Computed values

| compound | method | remark | result |
|---|---|---|---|
| cyclic surface species cyclo[CCHCHCHCH] on the mixed aluminum/iridium-terminated IrAl(110) face | r2SCAN+rVV10//rev-vdW-DF2 | the same calculation in rev-vdW-DF2 missed its lab check | formation energy (against CH4(g) and H2(g)) 6.40 eV |
| adsorbed CCH2CH2C on Ru(0001) | r2SCAN+rVV10//rev-vdW-DF2 | the same calculation in rev-vdW-DF2 missed its lab check | formation energy (against CH4(g) and H2(g)) 3.13 eV |
| Ta(CH3O)3 adsorbed on Si-terminated TaSi2(10-12) | RPBE//rev-vdW-DF2 | the same calculation in rev-vdW-DF2 missed its lab check; the surface itself rearranges | formation energy (against Ta(s), CH4(g), H2O(g) and H2(g)) 1.69 eV |
| Ta(HCl)N_ad on N-term. ε-TaN(10-11) | r2SCAN+rVV10//rev-vdW-DF2 | the same calculation in rev-vdW-DF2 missed its lab check; some starts fell apart, so it may be short-lived | formation energy (against Ta(s), HCl(g), NH3(g) and H2(g)) -0.98 eV |